With r²SCAN, we obtain for RuRh3 (space group Pm-3m) a density of 12.46 g/cm³, a mean distance to the nearest neighbour of 2.683 Å, a lattice constant a of 3.794 Å and a mean distance from the Ru site to its 12 nearest neighbours of 2.683 Å.

With r²SCAN, we obtain for CdBaF4 (space group Cmcm) a density of 4.990 g/cm³, a mean distance to the nearest neighbour of 2.279 Å, a lattice constant a of 4.423 Å, a lattice constant b of 16.47 Å, a lattice constant c of 5.953 Å and a mean distance from the Cd site to its 6 nearest neighbours of 2.212 Å.